First-principles data

Ca$_{2}$CuAl$_{2}$ intermetallic (Immm, orthorhombic) / r²SCAN / calculated band gap: 0.00 eV
Al3O3(PO4) (R3m) / DD-r²SCANH / lowest direct band-to-band transition energy minus band gap in DD-r2SCANH: 0.07 eV
AgZnInTe$_{3}$ (silver zinc indium telluride) (Cm, monoclinic), (112) slab / r²SCAN / surface energy σ: 0.30 J m⁻²
Ni$_{5}$SnAs$_{2}$ (nickel tin arsenide) (Immm, orthorhombic) / the Boltzmann equation for a metal (on r²SCAN's electron-phonon coupling, with PBEsol's spin-orbit correction) / electron mean free path λ at 300 K (r2SCAN, with any SOC correction): 5.2 nm / phonon-limited electrical resistivity at 300 K (r2SCAN, including any spin-orbit correction): 29.75 μΩ cm / 300 K resistivity of 8-nm-wide square nanowires from r2SCAN, corrected for spin-orbit interaction where applicable: 29.6 μΩ cm / Drude relaxation time at 300 K (r2SCAN, with any spin-orbit correction): 9.9 fs / ρ$_{max}$/ρ$_{min}$ over crystal directions: 1.98 / electron-phonon resistivity at 300 K along the direction of highest conductivity: 20.23 μΩ cm